r2SCAN+rVV10 gives cubic rocksalt (B1) GaN with 25% chromium substitution on the cation sublattice (cell and ions relaxed to zero stress, single Ga36Cr12N48 SQS cell) (remark: an electronic state is unsure) a mean Bader charge of Ga of 1.76 e, a mean Bader charge of Cr of 1.63 e and a mean Bader charge of N of -1.73 e.
GGA-PBEsol predicts that the band of the O-H stretch of OH bonded to Hf and Si (one mode per cell) at the reacting site after the step Hf-O-H* + SiMe3(NMe2) → Hf-O-SiMe3* + HNMe2 (earlier: HfCl4 binds at O-H and loses Cl as HCl, then H2O replaces the grafted group's Cl with OH, releasing HCl (three times)) on (101) surface of α-cristobalite SiO2 with 4.9 Q³ silanols/nm² (slab model with a cell area of 1.6 nm²) (remark: not checked against measurements; another conformer than in r2SCAN+rVV10; a dipole slope is far from the other methods'; the product may have lower forms; rough, from few k-points) has an infrared intensity (per cell, summed over both in-plane directions) of 170 km/mol.
r2SCAN+rVV10//rev-vdW-DF2 predicts that HCOO adsorbed on Rh(211) precovered with 1.7 hfac per nm² (1.78 nm² cell, hfac: hexafluoroacetylacetonate) (remark: the same calculation in rev-vdW-DF2 missed its lab check on clean surfaces; the layer has a lower arrangement that the search missed; the search may have missed a lower arrangement of the layer; the slab's lower magnetic state isn't used) has a formation energy (against H2O(g), CH4(g) and H2(g)) of 0.78 eV.
r²SCAN gives an O atom (bonded to 3 In; 2.97 Å from the defect) at an O vacancy holding one H (charge +1; as H on metal; the missing O was bonded to 2 In and 1 Ga; nearest metals Ga at 2.0 Å, In at 2.1 Å, In at 2.2 Å, In at 3.4 Å and In at 3.6 Å) in amorphous indium-gallium oxide (2:1 In:Ga) (remark: such values missed their lab check; a learned potential made the glass; includes a lasting rearrangement of the glass) a quadrupole coupling C_Q of ¹⁷O of 6.03 MHz and a field-gradient asymmetry η of 0.47.
harmonic transition-state theory on optB88-vdW//rev-vdW-DF2 predicts that the surface reaction Mo(NH3)Cl5(ads) → Mo(HCl)(NH2)Cl4(ads) on Mo/N-terminated β-Mo2N(001) (remark: the same calculation in rev-vdW-DF2 missed its lab check on barriers; only an estimate, as no saddle converged) has a log10 of the forward rate constant in s⁻¹ (200 °C) of -1.1, a log10 of the forward rate constant in s⁻¹ (300 °C) of 1.5, a log10 of the forward rate constant in s⁻¹ (400 °C) of 3.3 and a log10 of the backward rate constant in s⁻¹ (300 °C) of 13.1.
PBEsol on rescaled r2SCAN geometries predicts that chlorine trapped by the tungsten vacancy in tungsten disilicide (No. 139) (Cl coordination: 5 Si, incl. E_f(V_W) vs. elemental W, Cl source: HCl, H2 released) (remark: not checked against measurements; vacancy energies converge slowly with the cell's size in this crystal) has a solution energy (without zero-point energy) of 6.43 eV and a solution energy (with zero-point energy from r2SCAN) of 6.44 eV.
HSE predicts that a C dangling bond (backed by three Si, a C adatom over a second-layer C) with B in place of the C near the interface of SiO2 on the polar faces of 4H-SiC (0.4 Å inside the amorphous SiO2 layer from interface 1, which it forms with the Si face ((0001)) of 4H-SiC) (remark: one site in one model; this method missed its lab check) has a transition level above valence band of 4H-SiC (+2/0) of 0.16 eV.
ωB97M-V//ωB97X-D3(BJ) predicts that gaseous Co(CH3)Cp has a ground-state spin multiplicity of 4.